First-principles data

Within LC-ωPBE-D3(BJ)/SMD//B3LYP-D4, the aqueous GeCl3-OGeH3 + HF2⁻ reaction (Ge–O cleavage, GeO2 cluster model) (3 extra explicit H2O, [etchant] = 1 M, associative alternative to the lowest pathway found) (remark: this method missed its lab check; rough, as a constrained structure stands in for a saddle) is found to have a ΔG‡ at 25 °C (maximum rise in G from the reactants or any prior minimum) of 40.5 kJ mol⁻¹.

Within r2SCAN molecular dynamics, one impact of a neutral 14 eV Ar atom on graphite (0001) (incidence angle 45° from the surface normal, impact parameters 1.90 and 1.47 Å to two top-layer C atoms, slab at 0 K, depth measured from the topmost host atom, positive inward) (remark: one trajectory, not a mean) is found to have a distance between the projectile and the closest atom at time 1.3 fs of 3.46 angstrom, a distance between the projectile and the closest atom at time 9.2 fs of 2.94 angstrom, a distance between the projectile and the closest atom at time 17.2 fs of 2.50 angstrom, a distance between the projectile and the closest atom at time 25.5 fs of 2.26 angstrom, a distance between the projectile and the closest atom at time 34.8 fs of 2.18 angstrom and a distance between the projectile and the closest atom at time 39.1 fs of 2.09 angstrom.

An O atom (bonded to 3 In and 1 Ga at 1.87 to 2.55 Å) in amorphous In-Ga-Zn oxide (In:Ga:Zn = 2:2:1) (defect-free, quenched sample 3) was studied in LAK on r2SCAN geometries (remark: such values missed their lab check; a learned potential made the glass), where its ¹⁷O quadrupole coupling constant (C_Q) equals 3.71 MHz.

Within LC-ωPBE-D3(BJ)/SMD//B3LYP-D4, the aqueous cleavage of the Y-O bond of Y(OH)2(H2O)-OSi(OH)3 (a cluster model of a silicate of Y) by F⁻ (3 further explicit waters, etchant at 1 mol/L, a path on which the metal first binds the new group) (remark: this method missed its lab check; rough, as its top isn't a saddle; the metal has fewer neighbors than in many solids, so may react far more easily than its film; the metal may hold too few waters; ωB97M-V's barriers on metals are below measured ones; forms with a further bridge, which can be much lower, were left out) is found to have a ΔG‡ at 25 °C (maximum rise in G from the reactants or any prior minimum) of 36.1 kJ mol⁻¹ and a log10 of the Eyring rate constant per bond (s⁻¹) at 25 °C and 1 M etchant of 6.5.

Si-O bond breaking by F⁻(aq) in SiO2 modeled as a Si(OH)3-OSi(OH)F2 cluster (extra explicit waters: 3, etchant: 1 M, mechanism: associative) was studied in ωB97M-V/SMD//B3LYP-D4 (remark: this method missed its lab check; the change with temperature is unreliable), where its ΔG‡ at 80 °C (maximum rise in G from the reactants or any prior minimum) equals 42.4 kJ mol⁻¹ and its log10 of the Eyring rate constant per bond (s⁻¹) at 80 °C and 1 M etchant equals 6.6.

Within r2SCAN on r2SCAN+rVV10 geometries, the reaction Si-O + H2 → Si-H + H-O of one molecule with one Si-O bond in SiO2 (amorphous, Si:OH = 6:1, model formula Si36O75H6) (for one representative 1.61 Å Si–O bond, attacked Si coordinated by 4 O, leaving O by 2 Si, Si–O–Si angle 134°) (remark: not checked against measurements; the glass is a bond-switching model) is found to have an energy of the pre-reaction complex relative to the gas-phase molecule and the bare glass of -0.01 eV.

Within r2SCAN+rVV10, (3-aminopropyl)triethoxysilane adsorbed on TiN(111), with a full layer of NH in the places of the next N (adsorbed without dissociation, 0.68/nm²) (remark: an idealized termination) is found to have a N-H(surf)···O hydrogen bond length (shortest, H···O) of 2.17 angstrom and a largest change in silicon-oxygen bond length on adsorption of 0.012 angstrom.

the gas-phase reaction TaEt5 + NH3 → TaEt4(NH2) + C2H6 was studied in PBE0-D3(BJ) (remark: not checked against measurements), where its ΔH_298K for the reaction equals -110.3 kJ mol⁻¹ and its ΔS(298 K, 1 bar) for the reaction equals 27 J/(mol K).

Within DD-RSH-CAM, Rh on Si's site in alpha-Si3N4 in P31c (on the 6c site with 4 N neighbours at a mean 1.74 Å) (remark: less sure for a partly filled d or f shell) is found to have an E(1+/0) - E_VBM of 1.96 eV, an E_CBM - E(1+/0) of 5.29 eV, an E(0/1-) - E_VBM of 3.01 eV, an E_CBM - E(0/1-) of 4.24 eV, an E(1-/2-) - E_VBM of 4.23 eV and an E_CBM - E(1-/2-) of 3.02 eV.

Within CCSD(T)//ωB97X-D3(BJ), dissociative electron capture by gaseous MoH5 to give MoH4 + H⁻ (remark: not checked against measurements) is found to have a thermochemical threshold E_th(0 K) of 1.44 eV.

The removal of one surface atom as AlCl3(g) on bare Al(110) following chlorine adsorption, 13.3 × 10¹⁴ cm⁻² Cl added (0.90 nm² supercell) was studied in rev-vdW-DF2//r2SCAN+rVV10 (remark: not checked against measurements; a rebuilt layer, which a real surface needn't reach; an upper bound), where its energy of removal at the most favourable site found, using surface ligands where any are needed equals 0.84 eV.

Within ωB97M-V//ωB97X-D3(BJ), the gas-phase dissociation SiMe2(SiH3)⁻ → SiMe2⁻ + SiH3 (remark: not checked against measurements) is found to have a reaction energy for dissociation at 0 K of 3.26 eV.

Within DFT-r2SCAN, cubic RuAl in Pm-3m, cubic (fully relaxed (123)[11-1] shear deformation) (remark: run without spin, though a magnetic state lies lower at the highest stress) is found to have a frequency of the softest non-translational phonon mode in a small supercell under 14% shear strain (negative values denote imaginary modes) of 2.30 THz and a frequency of the softest non-translational phonon mode in a small supercell under 17.5% shear strain (negative values denote imaginary modes) of 1.25 THz.

Within optB88-vdW//r2SCAN+rVV10, the reaction Hf(NEtMe)4 → Hf(NEtMe)3* + NEtMe* (Hf(NEtMe)4 = tetrakis(ethylmethylamido)hafnium) at a full inhibitor layer of butanal (bound by butanal → C4H7O* + ½ H2; 3.8 per nm²), less one molecule per cell, on bare Ru(0001) surface (surface cell area 1.57 nm²) (remark: not checked against measurements) is found to have a transition-state energy relative to the separated reactants of 0.32 eV, an energy barrier with respect to the adsorbed state of 1.68 eV, a TS energy on the inhibited surface relative to that on the uninhibited surface, each at its best site of 2.63 eV and a reaction energy from the separated reactants to the adsorbed products of -1.32 eV.

Within DFT-HSE06, the point defect Nb(i) in Si (charge 0, spin 1/2, about C3v symmetry, nucleus: Si with 4 Si at 2.35 to 2.48 Å and 1 Nb at 2.74 Å, 2.74 Å from the atom with the most spin, mean of 3 alike) (remark: sensitive to the k-mesh) is found to have a site spin magnetisation (Voronoi-cell integration) of 0.072 electrons, a site-projected net spin of s character (PAW sphere) of 0.001 electrons and an integrated p spin density inside the atomic PAW sphere of 0.027 electrons.

A surface Ni atom (bonded to 5 Si, and to As of the adsorbate; 0.1 Å below the adsorbate-free surface's top heavy atom) beside reacted AsH3 (split into AsH (on Ni and Si) and 2 × H (on Si)) on clean NiSi(010) slab (Miller indices referred to the Pnma cell with b shortest) (adsorbed at a surface density of 0.89 × 10¹⁴ per cm²) was studied in RPBE ΔSCF on r2SCAN+rVV10 geometries (remark: its lab check passed, but had no case like this; the thin slab distorts; the surface is metastable, as it has a lower form; its calibration, in a metal, may not carry over; other products may be lower), where its binding energy E_b of the nickel 2p3/2 level with respect to the Fermi energy after calibration to one experimental line equals 853.13 eV.

The reaction Si-N + H2O → Si-OH + H-N of one molecule with one Si-N bond in hydrogenated amorphous silicon carbonitride (SiCN:H) with 21% H (modelled as Si46N32C26H28) (at one 1.79 Å bond picked for a low transition state and for a low product, with the attacked Si bonded to 1 H and 3 N, and the leaving N to 3 Si at angles of 89° and 120° to the bond) was studied in r2SCAN+rVV10 (remark: this method missed its lab check on reaction energies; the glass is a bond-switching model; this glass's gap and easiest reactions may be those of defects), where its Gibbs energy of reaction Δ_rG (25 °C, all partial pressures 1 bar) equals -1.24 eV, its Gibbs energy of reaction Δ_rG (400 °C, all partial pressures 1 bar) equals -0.63 eV and its Gibbs energy of reaction Δ_rG (900 °C, all partial pressures 1 bar) equals 0.14 eV.

The band of the O-H stretch of OH bonded to two Al (the higher in wavenumber of 2 such; 7 modes per cell) on hydroxylated α-Al2O3(0001) with a bridging OH density of 15.3 nm⁻² (1.4 nm² surface cell) was studied in DFT-PBEsol (remark: not checked against measurements; rough, from few k-points), where its IR intensity per cell summed over both in-plane directions equals 28 km/mol.

Within B2GP-PLYP-D3(BJ)//ωB97X-D3(BJ), gaseous MnCl(CO)4 (name: tetracarbonylchloromanganese) (remark: not checked against measurements; the double hybrid and the other functionals disagree) is found to have an ionization energy without geometry relaxation of 9.79 eV.

an unsupported (011) nanosheet comprising 8 cationic layers of orthorhombic Pca21-HfO2 (polar direction c, 37 Å² surface cell with 1 F⁻ attached to the positive face and 1 O exchanged for F on the negative face) was studied in r2SCAN+rVV10 (remark: not checked against measurements), where its average cation Bader charge in cation layer 7 (counted from the positive polar surface) equals 2.68 e and its average cation Bader charge in cation layer 8 (counted from the positive polar surface) equals 2.61 e.

Within DFT-r2SCAN, an In atom (with a share of the trapped electrons; neighbours O at 2.14, 2.21, 2.30 and 2.42 Å; nearest metal Zn at 2.61 Å; 4.13 Å from the defect) at an O vacancy holding one H (charge -1; as H on metal; the missing O was bonded to 1 Ga and 2 Zn; nearest metals Ga at 1.6 Å, Zn at 2.4 Å, Zn at 2.8 Å, Zn at 3.3 Å and Ga at 3.3 Å) in reduced-density amorphous InGaZnO4 (ρ = 5.53 g cm⁻³) (remark: such values missed their lab check, which had only other elements; a learned potential made the glass; metals trap two of the electrons, and in HSE06 such forms are almost never as stable as charge +1) is found to have a quadrupole coupling constant C_Q of ¹¹⁵In of -241 MHz and a η (EFG) of 0.07.

gaseous BCl2(acac)⁻ (doublet, anion of: (acetylacetonato)dichloroborane) was studied in ωB97X-D3(BJ), where its maximum Hirshfeld spin population ρ_s(Cl) equals 0.01 and its Hirshfeld spin population on the acetylacetonato ligand equals 0.97.

Within DFT-r2SCAN, Pca2₁ HfO2 with 3.12% Sr on cation sites, compensated by vacancies on 1.56% of O sites (unstressed, one Hf31SrO63 special quasi-random structure, single-domain, long axis labelled 1, positive 3 along the polarization relative to the fluorite parent phase) (remark: not checked against measurements) is found to have an elastic modulus C11 of 367 GPa, an elastic modulus C22 of 389 GPa, an elastic modulus C33 of 389 GPa, an elastic modulus C23 of 126 GPa, an elastic modulus C13 of 108 GPa and an elastic modulus C12 of 139 GPa.

Within DFT-r2SCAN, an O atom (bonded to 1 In and 2 Zn at 1.88 to 2.12 Å) in amorphous In-Zn-O with In:Zn = 1:3 (defect-free, melt-quenched sample 2) (remark: such values missed their lab check; a learned potential made the glass) is found to have a ¹⁷O quadrupole coupling constant (C_Q) of 3.51 MHz and a η (EFG) of 0.42.

gaseous SiHMeCl (name: chlorohydrido(methyl)silicon) was studied in r2SCAN-D4//ωB97X-D3(BJ) (remark: this method's mean absolute error is over its lab check's limit), where its electron affinity E(optimized neutral) − E(optimized anion) equals 1.44 eV.

Within r2SCAN+rVV10, an Re(0001) substrate with a pseudomorphic Al coating (1 ML thick) is found to have a work function (WF) of 4.24 eV, a shortest bond from the contact layer to a substrate Re atom of 2.73 angstrom and an abs(m_s) per atom in the topmost layer, Hirshfeld partitioning of 0.00 μ_B.

Within LAK on r2SCAN+rVV10 geometries, 2H-MoSe2 (P63/mmc) with V on 12.5% of the Mo sites (2.0×10²¹ cm⁻³) (bulk layered crystal, periodic array of neutral dopants, at the undoped r2SCAN+rVV10 lattice, no spin-orbit coupling) (remark: not checked against measurements) is found to have a total spin moment per impurity of 0.57 μ_B, a local magnetic moment of V of 0.43 μ_B and a magnetic moment on the atoms neighboring V of -0.09 μ_B.

The Al(La)–V(O) pair in hexagonal La2O3 (minimum-energy configuration at every charge state) was studied in DFT-HSE06 (remark: the supercell may bias an open shell's anisotropy; not checked against measurements), where its ∂E^f/∂ε_biax, (001) plane, tensile ε > 0, q = +1, E_F = VBM equals 199 meV/%, its rate of change of the formation energy with uniaxial-stress tensile strain along [100], q = +1, Fermi energy at the valence band edge, lowest value over orientations equals -17 meV/% and its formation energy change per unit tensile strain under [100] uniaxial stress, highest value over orientations, q = +1, E_F at the valence band maximum equals 59 meV/%.

Within HISS + one-dimensional multiphonon theory with HSE06 coupling, the point defect Ge(Si) in alpha-quartz SiO2 in P3_221, trigonal (spin state with total moment 0 μB for defect charge 0 and 1 μB for defect charge -1) (remark: the same atoms are lower as another defect; one vibration describes it poorly; from an extrapolated curve; such values missed their lab check badly, and real capture can be far faster) is found to have an electron trapping cross-section at 300 K, direct multiphonon mechanism, trap charge 0 before capture of 1.7e-20 cm².

a system of two uncharged Ar atoms in free space (lowest state identified, spin-unrestricted SCF) was studied in scalar-relativistic r2SCAN, where its net number of unpaired spins at a separation of 0.45 Å equals 2, its net number of unpaired spins at a separation of 0.5 Å equals 2, its net number of unpaired spins at a separation of 0.6 Å equals 2, its net number of unpaired spins at a separation of 0.8 Å equals 2, its net number of unpaired spins at a separation of 0.9 Å equals 2 and its net number of unpaired spins at a separation of 1 Å equals 2.

Within DFT-PBEsol, the band of the Ge-H stretch of GeH bonded to three Ge (2 modes per cell) at the reacting site before the step Si2H6(g) → Si2H5* + H* (at two bonded surface atoms (bare Ge and bare Ge)) on (110)-oriented germanium with hydrogen surface termination outside the reaction site (1.4 nm² surface cell) (remark: not checked against measurements) is found to have a surface-normal component of the infrared intensity per cell of 29 km/mol.

Within r2SCAN+rVV10, a surface Ti atom (bonded to H and 8 Si, and to C of the adsorbate; level with the adsorbate-free surface's top heavy atom) beside reacted Ta(NMe2)5 (split into C8H24N4Ta (on Si and Ti) and C2H6N (on Ti)) on bare C54-TiSi2(001) (coverage 0.64 per nm²) (remark: the thin slab distorts; the surface is metastable, as it has a lower form; other products may be lower) is found to have a bond length d(Ti-H) of 2.15 angstrom, a shortest Ti–Si bond of 2.54 angstrom, a max. Ti-Si bond distance of 2.86 angstrom and a Ti–C(ads) bond length of 2.64 angstrom.